Computed values

Task: estimate the r²SCAN result for O8TbV2Y (I-4m2).
Answer: mean Bader charge (Tb) 2.28 e, mean Bader charge (Y) 2.32 e, mean Bader charge (V) 2.27 e and mean Bader charge (O) -1.14 e

Task: estimate the r²SCAN+rVV10 result for Cr4MnTe8 (R-3m).
Answer: mean Bader charge (Mn) 0.98 e, mean Bader charge (Cr) 0.97 e and mean Bader charge (Te) -0.61 e